DFT results

Calculations on a neutral tantalum vacancy (VTa) (next to 13 Ta and 1 Ti) in Ti2Ta5 (I4/mmm, #139) (35-atom cell) with HSE06 hybrid DFT yield an electronic density of states near the Fermi level (within about 0.4 eV) of 1.032 states/eV per atom.
Calculations on La3GaAl3 (P-1, #2) with WC (remark: doubtful: the cells may differ in a second way, such as a distortion that only some of them made, so their differences needn't come from the stated change) yield an electronic density of states near the Fermi level (within about 0.4 eV) of 0.697 states/eV per atom.
With TM, we obtain for a neutral Cu vacancy (site 2 of 3) in RuCu3Al4 (P4/mmm) (32-atom cell) an electronic density of states near the Fermi level (within about 0.4 eV) of 0.351 states/eV per atom.
With HSE06 hybrid DFT, we obtain for zirconium replacing uranium (ZrU) in cubic Laves phase UIr2 (1 in 8) an electronic density of states near the Fermi level (within about 0.4 eV) of 0.771 states/eV per atom, a spin polarisation of the electronic states near the Fermi level of 18.20 % and a largest on-site spin moment of 2.106 Bohr magnetons.
With r2SCAN+SOC, we obtain for sulfur replacing phosphorus (SP) in SrRhPF (P4/nmm, #129) (1 in 8) an electronic density of states near the Fermi level (within about 0.4 eV) of 0.326 states/eV per atom.
Calculations on MgAu2Bi (P4/mmm, #123) with HSE06 hybrid DFT (remark: doubtful) yield an electronic density of states near the Fermi level (within about 0.4 eV) of 0.300 states/eV per atom.
With r2SCAN meta-GGA, we obtain for In substituting for Zn (8-fold site) in Ca4Zn3Sn (R-3m) (1 in 12) an electronic density of states near the Fermi level (within about 0.4 eV) of 0.522 states/eV per atom.
With DFT (PBEsol), we obtain for a neutral molybdenum vacancy (VMo) (site 2 of 3) in Mo5Ag (C2/m, #12) (36-atom cell) an electronic density of states near the Fermi level (within about 0.4 eV) of 0.747 states/eV per atom.
With DFT-LDA, we obtain for a neutral hydrogen interstitial (H_{i}) in Zr4N3 (C2/m, #12) (42-atom cell) an electronic density of states near the Fermi level (within about 0.4 eV) of 0.378 states/eV per atom.
Calculations on Ta5NbW3Ru3 (Pm, #6) with rev-vdW-DF2 (remark: doubtful: the average over energy may be far from the value at the Fermi level itself, and can even change the other way) yield an electronic density of states near the Fermi level (within about 0.4 eV) of 0.488 states/eV per atom.
Calculations on a neutral H interstitial in Zr3C2 (R-3m) (35-atom cell) with HLE17 yield an electronic density of states near the Fermi level (within about 0.4 eV) of 0.575 states/eV per atom.
With DFT (PBEsol), we obtain for La2Y4Sn3N2 (I-4m2, #119) an electronic density of states near the Fermi level (within about 0.4 eV) of 0.255 states/eV per atom and a La6Sn3N2–Y6Sn3N2 mixing energy (I4/mmm endmembers as reference) of 47.23 meV atom⁻¹.
Calculations on palladium replacing copper (PdCu) in MgHfCu4 (F-43m, #216) (1 in 16) with DFT-LDA yield an electronic density of states near the Fermi level (within about 0.4 eV) of 0.474 states/eV per atom.
With r2SCAN meta-GGA, we obtain for LaRuRhSiP (C2, #5) an electronic density of states near the Fermi level (within about 0.4 eV) of 0.416 states/eV per atom and a LaRu2SiP–LaRh2SiP mixing energy (I4mm endmembers as reference) of -2.547 meV atom⁻¹.
Calculations on bromine replacing tellurium (BrTe) (site 2 of 7) in HfPd3Te7Se (P3m1, #156) (1 in 21) with DFT-LDA yield an electronic density of states near the Fermi level (within about 0.4 eV) of 0.437 states/eV per atom.
With DFT (PBEsol), we obtain for AgZn2GaO4 (I-42m, #121) an electronic density of states near the Fermi level (within about 0.4 eV) of 0.309 states/eV per atom.
Calculations on a neutral molybdenum vacancy (VMo) (6-fold site) in ZrMoCN (P3, #143) (36-atom cell) with MS1 yield an electronic density of states near the Fermi level (within about 0.4 eV) of 0.353 states/eV per atom.
With DFT (PBEsol), we obtain for Sc3NiZn2 (C2/m, #12) an electronic density of states near the Fermi level (within about 0.4 eV) of 0.749 states/eV per atom.
Calculations on a neutral niobium vacancy (VNb) (site 2 of 5) in Nb14MoRh (P4/mmm, #123) (32-atom cell) with DFT (PBEsol) yield an electronic density of states near the Fermi level (within about 0.4 eV) of 0.969 states/eV per atom.
Calculations on TaW3S8 (Imm2, #44) with rMS-RPBEl yield an electronic density of states near the Fermi level (within about 0.4 eV) of 0.235 states/eV per atom.
Calculations on a neutral tantalum vacancy (VTa) in Ta2WCo9 (P4/mmm, #123) (48-atom cell) with r2SCAN+rVV10 (remark: doubtful: the cells may be in different spin or electronic states, so their differences needn't come from the stated change) yield an electronic density of states near the Fermi level (within about 0.4 eV) of 0.596 states/eV per atom and a net spin magnetisation per cell of 23.11 Bohr magnetons.
Calculations on manganese replacing iron (MnFe) in FeCo2AlC (P2/m, #10) (1 in 6) with r2SCAN+rVV10 yield an electronic density of states near the Fermi level (within about 0.4 eV) of 0.592 states/eV per atom, a spin polarisation of the electronic states near the Fermi level of -29.92 %, a net spin magnetisation per cell of 23.76 Bohr magnetons and a largest on-site spin moment of 2.311 Bohr magnetons.
Calculations on Fe substituting for Co in PdCoGe (P-62m) (1 in 9) with r2SCAN meta-GGA (remark: not the ground state; doubtful: the cells may differ in a second way, such as a distortion that only some of them made, so their differences needn't come from the stated change) yield an electronic density of states near the Fermi level (within about 0.4 eV) of 0.425 states/eV per atom, a spin polarisation of the electronic states near the Fermi level of -39.19 % and a net spin magnetisation per cell of 12.47 Bohr magnetons.
Calculations on ordered W0.75Mo0.25Ru3 (Pmm2, #25) with HISS yield an electronic density of states near the Fermi level (within about 0.4 eV) of 0.843 states/eV per atom.